Simulation summary

r²SCAN+rVV10 run on Cs4SiTe4 (P-43m, #215), (210) face finished: E_surf = 0.15 J/m^2
r²SCAN run on LiNbO3-type ZnSnO3 (R3c), (01-12) surface (remark: may be polar) finished: E_surf = 1.59 J/m^2
r²SCAN run on Zr8C4N3 (C2/m), (20-1) surface finished: E_surf = 1.72 J/m^2
r²SCAN run on VLiTe2 (C2/m, #12), (110) face finished: E_surf = 0.44 J/m^2
r²SCAN+rVV10 run on GaSe (Pa-3, #205), (100) face (remark: perhaps lowered by a distortion) finished: E_surf = 0.32 J/m^2
r²SCAN run on tetragonal SiS2, (112) face finished: E_surf = 0.66 J/m^2
r²SCAN run on AlGaCr2V2 (P3m1, #156), (10-14) face finished: E_surf = 2.21 J/m^2
r²SCAN run on MoNa3N3 (Cmc2_1, #36), (110) face finished: E_surf = 0.88 J/m^2